First-principles data

DFT (LDA) gives Na3GdBr6 (space group R3) a maximum local spin moment of 6.900 μ_B.
DFT-r2SCAN gives monoclinic Ag1 Co1 F4 Li1 (space group #3) a maximum local spin moment of 2.760 μ_B.
DFT-PBE predicts that MnB3C (space group P21/c) has a maximum local spin moment of 0.000 μ_B.
DFT-r2SCAN gives orthorhombic Fe2 Mn1 O3 (space group #65) a maximum local spin moment of 4.510 μ_B.